Relaxed structures from a DFT study of O on P's site at the perfect screw dislocation in InP (F-43m)

They can include metastable forms and reference structures, such as a clean host or a free molecule. Learned potentials proposed many of the starting structures, and made any amorphous part.

The defect in the dipole's cell (In288OP287, charge -1), relaxed in r2SCAN:
576
Lattice="22.1075 -20.4519 2.0873 21.4886 20.4519 -2.0897 0 0 16.707" pbc="T T T"
In 31.324 10.631 -1.017
P 14.398 9.731 -0.806
P 28.903 9.825 -0.797
In 14.391 7.176 -0.711
P 26.501 6.419 -0.61
P 21.652 9.803 -0.569
In 16.807 10.593 -0.638
In 24.062 10.673 -0.613
P 16.808 13.146 -0.6
In 26.463 14.106 -0.634
P 19.254 6.374 -0.548
In 21.662 7.245 -0.527
P 24.053 13.233 -0.535
In 19.21 14.022 -0.503
In 19.284 3.821 -0.391
P 19.191 16.575 -0.334
In 21.585 17.463 -0.314
In 35.035 0.229 0.012
In 42.345 0.414 0.034
P 21.482 20.009 -0.015
In 6.014 0.501 0.112
P 26.769 -3.792 0.39
In 14.698 -3.076 0.411
In 31.485 0.443 0.405
P 5.914 3.041 0.418
In 29.182 -2.912 0.49
In 37.374 3.707 0.476
P 12.347 -4.049 0.74
P 34.967 2.781 0.67
In 8.323 3.858 0.677
P 31.647 -7.178 0.84
In 12.285 -6.569 0.823
P 8.328 6.425 0.777
In 32.557 7.207 0.924
P 10.75 9.791 1.004
P 32.552 9.775 1.034
In 10.746 7.226 1.122
P 9.839 -7.258 1.189
In 34.034 -6.291 1.212
P 30.128 6.44 1.232
In 13.172 10.61 1.236
P 33.997 -3.702 1.26
In 30.166 3.89 1.276
In 27.698 10.692 1.319
P 13.229 2.892 1.374
P 15.616 6.339 1.412
P 27.698 13.258 1.416
P 11.146 -0.613 1.522
In 18.028 7.201 1.525
In 25.288 7.274 1.48
P 18.022 9.757 1.466
P 25.282 9.835 1.463
In 20.43 10.63 1.522
In 15.585 13.991 1.479
In 7.34 -2.877 1.57
P 27.761 3.004 1.612
In 15.628 3.781 1.576
P 22.877 6.404 1.566
P 20.421 13.186 1.583
In 22.826 14.062 1.574
P 4.943 -3.785 1.65
In 36.434 -3.052 1.674
P 20.497 2.965 1.727
In 22.9 3.846 1.714
P 22.793 16.616 1.756
In 27.778 0.439 1.925
P 25.383 -0.413 2.036
In 13.456 0.383 2
In 20.595 0.419 2.043
P 18.2 -0.466 2.103
P 36.312 -0.513 2.098
In 38.718 0.381 2.137
In 2.372 0.456 2.091
P 7.231 -0.355 2.178
P 20.796 -17.489 2.415
In 23.197 -16.6 2.419
P 23.112 -3.834 2.378
In 18.284 -3.016 2.378
In 25.519 -2.949 2.428
P 15.884 -3.896 2.524
P 38.649 2.921 2.526
In 4.712 3.879 2.524
P 23.179 -14.045 2.567
In 18.313 -13.279 2.614
In 25.586 -13.171 2.643
In 20.733 -9.83 2.613
P 20.732 -7.269 2.554
In 23.142 -6.389 2.557
P 15.904 -14.168 2.726
P 18.324 -10.713 2.671
P 25.593 -10.61 2.667
P 28.013 -7.17 2.712
In 15.894 -6.453 2.666
P 30.478 -3.741 2.69
In 11.037 -3.02 2.7
In 28.002 -9.727 2.807
P 9.549 3.127 2.837
In 13.485 -9.868 2.891
P 13.49 -7.31 2.925
In 30.437 -6.309 2.892
In 33.778 3.764 2.853
P 33.782 6.337 2.967
In 9.479 0.591 3.091
In 31.333 10.66 3.158
P 35.282 -7.286 3.279
In 8.628 -6.335 3.321
In 31.28 0.618 3.264
P 11.982 6.351 3.263
P 31.339 3.154 3.41
In 11.986 3.78 3.387
In 28.914 7.273 3.357
P 14.383 9.763 3.371
P 28.912 9.837 3.382
P 8.663 -3.759 3.521
In 32.873 -2.991 3.47
In 14.394 7.202 3.467
In 16.801 10.599 3.541
In 26.461 14.095 3.536
P 19.244 6.356 3.631
P 26.501 6.429 3.56
In 21.654 7.234 3.649
P 21.648 9.792 3.608
In 24.058 10.664 3.564
P 16.797 13.155 3.58
P 24.052 13.223 3.641
P 37.697 -3.912 3.723
P 16.852 2.922 3.715
In 26.528 3.869 3.681
In 19.202 14.028 3.678
In 3.703 -2.95 3.786
P 24.121 3.003 3.813
In 19.264 3.798 3.789
In 40.086 -3.023 3.856
P 19.176 16.583 3.853
In 21.572 17.47 3.872
P 21.813 -0.444 4.138
P 29.021 -0.357 4.06
In 16.895 0.384 4.128
In 24.195 0.455 4.103
P 14.455 -0.487 4.246
P 40.011 -0.476 4.159
P 3.527 -0.415 4.172
In 42.394 0.417 4.189
P 21.463 20.015 4.191
In 35.271 0.38 4.292
In 5.899 0.457 4.254
In 21.899 -2.989 4.445
P 24.419 -17.45 4.487
In 19.565 -16.651 4.528
P 19.499 -3.874 4.474
In 19.522 -6.429 4.639
P 26.75 -3.779 4.567
In 14.634 -3.033 4.586
In 29.157 -2.878 4.649
P 5.938 3.019 4.598
P 19.55 -14.092 4.686
P 26.8 -14.018 4.737
In 21.957 -13.212 4.662
P 21.956 -10.653 4.704
In 24.367 -9.776 4.741
P 17.118 -7.305 4.738
P 24.363 -7.217 4.668
P 32.964 -0.62 4.732
In 37.427 3.775 4.666
In 14.708 -13.29 4.847
In 17.119 -9.863 4.773
In 26.775 -6.336 4.765
In 29.208 -13.164 4.921
P 14.715 -10.733 4.935
P 29.21 -10.61 4.912
P 12.194 -3.78 4.889
P 35.031 2.894 4.867
In 8.322 3.966 4.9
P 31.641 -7.245 5.024
In 12.232 -6.376 4.992
P 8.313 6.498 4.97
In 31.632 -9.8 5.143
In 32.546 7.211 5.1
P 10.752 9.79 5.19
P 32.549 9.779 5.206
In 10.753 7.231 5.3
P 9.835 -7.221 5.369
In 34.089 -6.554 5.39
P 34.148 -4.038 5.449
P 30.117 6.449 5.439
In 30.103 3.891 5.542
In 13.176 10.59 5.457
In 27.688 10.692 5.492
P 13.211 2.832 5.588
P 15.605 6.322 5.589
P 18.019 9.752 5.64
P 25.278 9.827 5.639
P 27.681 13.25 5.596
In 7.363 -2.922 5.722
P 22.875 6.401 5.742
In 18.02 7.192 5.702
In 25.285 7.266 5.658
In 20.429 10.628 5.698
In 15.584 13.986 5.671
In 22.831 14.066 5.749
P 4.951 -3.802 5.822
In 36.497 -3.082 5.827
P 27.705 3.04 5.796
In 15.613 3.755 5.766
P 20.424 13.187 5.757
P 20.499 2.963 5.9
In 22.903 3.846 5.887
P 22.805 16.623 5.928
In 9.453 0.555 6.046
In 27.78 0.495 6.097
P 18.195 -0.48 6.198
P 36.561 -0.549 6.247
P 25.385 -0.398 6.218
In 20.581 0.415 6.179
P 7.113 -0.414 6.308
In 38.889 0.39 6.31
In 2.366 0.454 6.312
In 13.354 0.348 6.433
In 18.27 -3.024 6.537
P 20.802 -17.489 6.587
In 23.199 -16.606 6.591
P 23.111 -3.829 6.564
In 25.513 -2.935 6.611
P 23.181 -14.05 6.742
P 20.733 -7.26 6.739
In 23.141 -6.383 6.74
P 15.873 -3.909 6.656
P 38.684 2.922 6.697
In 4.709 3.877 6.677
In 18.334 -13.25 6.795
In 25.587 -13.175 6.821
P 25.582 -10.619 6.842
In 20.74 -9.818 6.795
In 15.892 -6.465 6.825
P 30.406 -3.803 6.83
P 15.928 -14.117 6.915
P 18.332 -10.691 6.857
P 27.988 -7.205 6.881
In 13.482 -9.868 7.028
In 27.995 -9.761 6.978
P 13.479 -7.308 7.021
P 32.937 -0.621 6.987
P 9.538 2.991 6.97
In 33.731 3.767 7.045
In 30.406 -6.357 7.055
In 11.043 -3.128 7.132
P 33.766 6.341 7.145
In 31.326 10.642 7.339
In 32.838 -3.141 7.414
P 11.967 6.347 7.441
P 35.283 -7.313 7.543
In 8.609 -6.355 7.513
In 11.938 3.781 7.542
In 28.892 7.307 7.537
P 11.148 -0.61 7.612
P 31.323 3.001 7.573
P 14.392 9.735 7.566
P 28.897 9.857 7.563
P 8.614 -3.795 7.734
P 26.492 6.432 7.746
In 14.389 7.178 7.65
In 16.804 10.591 7.721
In 24.066 10.67 7.742
In 26.467 14.101 7.721
P 19.257 6.372 7.809
In 21.667 7.241 7.829
P 21.655 9.8 7.786
P 16.803 13.146 7.762
P 24.056 13.23 7.82
P 37.68 -3.916 7.93
P 16.888 2.935 7.896
In 26.508 3.873 7.896
In 19.205 14.024 7.855
In 40.067 -3.025 8.049
In 3.717 -2.938 7.958
P 24.103 3.002 7.998
In 19.289 3.819 7.967
P 19.182 16.577 8.029
In 21.576 17.463 8.046
P 28.877 -0.431 8.228
In 35.126 0.315 8.209
P 21.758 -0.439 8.315
In 17.106 0.406 8.303
In 24.15 0.452 8.269
P 14.771 -0.531 8.398
P 39.985 -0.485 8.413
P 3.609 -0.399 8.361
In 42.363 0.413 8.406
P 21.466 20.007 8.37
In 6.011 0.499 8.473
In 31.209 0.562 8.477
P 19.476 -3.866 8.649
In 21.88 -2.984 8.622
P 24.414 -17.448 8.669
In 19.587 -16.638 8.709
P 26.734 -3.805 8.739
In 21.966 -13.211 8.838
P 24.357 -7.228 8.846
In 19.509 -6.423 8.819
In 14.702 -3.073 8.765
In 29.146 -2.932 8.839
P 5.913 3.04 8.776
In 37.396 3.737 8.819
P 19.561 -14.085 8.863
P 26.802 -14.017 8.917
P 21.959 -10.655 8.882
In 24.367 -9.782 8.922
P 17.1 -7.292 8.919
In 26.767 -6.355 8.941
In 14.692 -13.266 9.028
In 17.106 -9.854 8.955
P 34.999 2.819 9.001
In 8.322 3.857 9.034
In 29.204 -13.144 9.132
P 14.69 -10.699 9.113
P 29.211 -10.592 9.101
P 12.35 -4.045 9.094
P 8.328 6.425 9.137
P 31.629 -7.225 9.199
In 12.289 -6.565 9.177
In 31.639 -9.785 9.326
In 32.555 7.22 9.284
P 10.748 9.793 9.371
P 32.554 9.786 9.391
P 9.841 -7.249 9.543
In 10.745 7.228 9.482
In 34.033 -6.396 9.574
P 34.018 -3.827 9.613
P 30.116 6.492 9.601
In 13.166 10.624 9.614
P 13.23 2.893 9.731
In 30.132 3.955 9.665
In 27.699 10.695 9.689
P 15.617 6.341 9.771
In 25.291 7.276 9.846
P 18.023 9.758 9.822
P 25.284 9.836 9.821
P 27.7 13.261 9.776
In 15.574 14.01 9.832
In 7.342 -2.878 9.924
P 11.149 -0.611 9.876
In 15.63 3.782 9.932
P 22.881 6.402 9.926
In 18.03 7.201 9.88
In 20.432 10.63 9.876
P 20.421 13.186 9.937
In 22.827 14.06 9.927
P 4.946 -3.789 10.006
In 36.431 -3.029 9.993
P 27.742 3.016 9.963
P 20.502 2.964 10.088
In 22.906 3.844 10.082
P 22.792 16.614 10.11
In 27.692 0.449 10.293
P 36.228 -0.502 10.391
P 25.317 -0.42 10.394
In 13.459 0.384 10.355
In 20.602 0.419 10.414
P 18.205 -0.466 10.463
P 7.233 -0.355 10.534
In 38.651 0.369 10.48
In 2.359 0.454 10.46
P 23.102 -3.837 10.735
In 18.286 -3.016 10.736
P 20.802 -17.489 10.774
In 23.201 -16.6 10.776
In 25.508 -2.951 10.787
P 23.179 -14.045 10.924
P 20.729 -7.268 10.911
In 23.137 -6.389 10.917
P 15.886 -3.894 10.88
P 38.636 2.914 10.873
In 4.711 3.883 10.882
In 18.324 -13.267 10.968
In 25.586 -13.173 10.999
P 18.327 -10.704 11.026
P 25.587 -10.615 11.022
In 20.735 -9.826 10.97
In 15.896 -6.45 11.022
P 30.447 -3.764 11.001
P 15.915 -14.145 11.075
P 27.999 -7.181 11.062
In 11.039 -3.019 11.054
In 13.488 -9.862 11.247
In 27.995 -9.734 11.16
In 30.418 -6.315 11.235
P 9.551 3.129 11.193
In 33.779 3.755 11.2
P 13.492 -7.305 11.28
In 31.337 0.532 11.338
P 33.785 6.33 11.315
In 9.482 0.592 11.444
In 31.335 10.658 11.519
P 11.983 6.355 11.621
P 35.266 -7.269 11.683
In 8.631 -6.334 11.678
In 32.844 -2.929 11.699
P 31.355 3.075 11.7
In 11.987 3.783 11.742
In 28.922 7.267 11.749
P 14.382 9.772 11.737
In 14.393 7.209 11.825
P 28.915 9.833 11.753
P 8.666 -3.758 11.875
P 26.506 6.428 11.926
In 16.8 10.61 11.894
In 24.059 10.664 11.922
P 16.792 13.167 11.93
In 26.462 14.095 11.894
P 19.246 6.355 11.985
In 21.655 7.234 12.005
P 21.65 9.792 11.962
P 24.053 13.222 11.995
In 19.198 14.034 12.028
P 37.667 -3.89 12.07
In 3.702 -2.952 12.14
P 16.854 2.92 12.069
In 19.266 3.798 12.147
In 26.543 3.867 12.052
In 40.059 -3.016 12.211
P 24.134 3 12.18
P 19.166 16.589 12.201
In 21.564 17.47 12.222
P 29.043 -0.33 12.336
P 39.919 -0.472 12.536
P 3.529 -0.417 12.529
P 21.828 -0.44 12.512
In 16.897 0.382 12.486
In 24.217 0.453 12.498
P 21.448 20.017 12.534
P 14.456 -0.487 12.601
In 35.018 0.269 12.614
In 42.324 0.412 12.558
In 5.901 0.459 12.609
P 24.418 -17.449 12.847
P 19.503 -3.873 12.832
In 21.904 -2.988 12.807
In 19.553 -16.656 12.881
P 26.77 -3.768 12.912
In 14.635 -3.034 12.941
P 32.751 -0.745 12.942
P 19.548 -14.096 13.04
In 21.955 -13.212 13.018
P 24.372 -7.212 13.023
In 19.523 -6.428 12.997
In 29.179 -2.831 12.969
P 5.94 3.023 12.953
In 37.387 3.738 13.011
P 26.803 -14.013 13.094
P 21.959 -10.652 13.06
In 17.12 -9.863 13.13
In 24.37 -9.771 13.098
P 17.119 -7.305 13.094
In 26.785 -6.322 13.119
In 14.709 -13.293 13.201
P 12.195 -3.78 13.245
P 35 2.83 13.205
In 29.21 -13.151 13.278
P 14.716 -10.735 13.29
P 29.215 -10.594 13.266
In 12.233 -6.376 13.348
In 8.323 3.973 13.254
P 8.316 6.507 13.324
P 31.644 -7.206 13.375
In 31.633 -9.765 13.501
In 32.55 7.188 13.455
P 10.753 9.81 13.542
P 32.55 9.761 13.561
P 9.835 -7.222 13.726
In 10.754 7.248 13.653
In 34.07 -6.443 13.783
P 34.089 -3.913 13.807
P 30.145 6.357 13.795
In 13.17 10.626 13.812
P 13.211 2.83 13.94
In 30.176 3.765 13.887
P 15.608 6.319 13.939
In 27.688 10.69 13.856
In 25.286 7.264 14.018
P 18.02 9.755 13.988
P 25.278 9.825 13.997
In 20.429 10.631 14.048
P 27.68 13.248 13.954
In 15.583 14.003 14.024
In 7.365 -2.922 14.075
In 15.613 3.753 14.117
P 22.875 6.402 14.099
In 18.02 7.195 14.052
P 20.425 13.189 14.105
In 22.832 14.067 14.099
P 4.954 -3.802 14.175
In 36.463 -3.075 14.185
P 27.743 3.023 14.157
In 22.908 3.846 14.246
P 20.503 2.963 14.257
P 22.806 16.624 14.274
In 9.456 0.556 14.397
In 20.587 0.415 14.545
In 27.907 0.48 14.457
P 18.2 -0.48 14.556
P 36.361 -0.543 14.629
P 25.476 -0.388 14.594
P 7.118 -0.414 14.659
In 38.733 0.366 14.689
In 2.354 0.456 14.658
In 13.351 0.346 14.786
P 20.786 -17.49 14.945
In 23.189 -16.605 14.946
P 23.132 -3.822 14.921
In 18.271 -3.025 14.893
P 15.874 -3.912 15.011
In 25.541 -2.929 14.962
In 4.708 3.884 15.029
P 23.184 -14.045 15.097
In 18.322 -13.264 15.148
In 20.739 -9.82 15.149
P 20.739 -7.26 15.095
In 23.15 -6.379 15.095
P 38.647 2.909 15.054
In 25.592 -13.159 15.176
P 18.331 -10.7 15.211
P 25.603 -10.598 15.196
P 28.041 -7.147 15.232
In 15.89 -6.468 15.18
P 30.488 -3.657 15.171
P 15.917 -14.144 15.266
In 28.018 -9.714 15.33
P 9.539 2.992 15.321
In 13.48 -9.877 15.383
P 13.478 -7.316 15.377
In 30.465 -6.239 15.403
In 33.751 3.735 15.38
In 11.041 -3.129 15.486
P 33.772 6.313 15.5
In 32.883 -2.701 15.714
P 11.968 6.348 15.789
P 35.275 -7.271 15.905
In 8.608 -6.357 15.868
P 31.401 2.835 15.945
In 11.938 3.782 15.892
In 28.912 7.266 15.873
P 11.146 -0.612 15.966
P 8.613 -3.797 16.089
P 16.885 2.933 16.247
In 26.529 3.859 16.246
P 37.669 -3.901 16.287
In 3.718 -2.936 16.307
In 40.06 -3.026 16.403
O 33.142 -0.698 16.41
P 24.118 2.999 16.351
P 29.087 -0.405 16.611
In 24.192 0.448 16.623
P 39.96 -0.482 16.741
P 3.614 -0.396 16.7
P 21.789 -0.434 16.669
In 17.099 0.405 16.653
P 14.767 -0.534 16.75
P 24.412 -17.445 17.02
P 19.484 -3.865 17.002
In 21.889 -2.981 16.973
In 19.558 -16.652 17.063
P 19.552 -14.095 17.216
In 21.958 -13.214 17.191
P 21.962 -10.656 17.234
P 24.375 -7.22 17.198
In 19.511 -6.423 17.171
P 26.807 -14.009 17.269
In 17.104 -9.859 17.307
In 24.372 -9.777 17.273
P 17.102 -7.297 17.272
In 26.789 -6.344 17.29
In 14.692 -13.282 17.38
In 29.208 -13.127 17.483
P 14.689 -10.711 17.467
P 29.222 -10.571 17.452
In 31.646 -9.747 17.674
